Ta2Al2Pb3BaO12 (space group I4mm) by r2SCAN → formation energy -2.64 eV/atom
MgZr3 (space group Pm-3m) by r2SCAN (remark: doubtful: it includes the strain energy of another functional's geometry) → formation energy 0.04 eV/atom
SnSiCrO6 (space group R3) by rev-vdW-DF2 → formation energy -2.05 eV/atom
V2LiO4 (space group P2/m) by PBEsol (remark: doubtful: it includes the strain energy of another functional's geometry) → formation energy -2.28 eV/atom
TaWC (space group P3m1) by PBEsol → formation energy -0.39 eV/atom
In3AlO6 (space group R32), R3 ordering, 38% unlike pairs by PBE (remark: doubtful: it includes the strain energy of another functional's geometry) → formation energy -1.84 eV/atom
ZnGeTe2 (space group R-3m) by PBEsol → formation energy -0.13 eV/atom
AlTi2LaO6 (space group Pmn21) by r2SCAN → formation energy -3.23 eV/atom
Ni3CoFe2B6 (space group Amm2) by PBE (remark: doubtful: it includes the strain energy of another functional's geometry) → formation energy -0.33 eV/atom
VHfO4 (space group P21) by PBEsol → formation energy -2.92 eV/atom
Au3Br2I (space group I4/mmm) by PBEsol → formation energy 0.08 eV/atom
GaInSb2 (space group Pmc21) by PBE → formation energy -0.12 eV/atom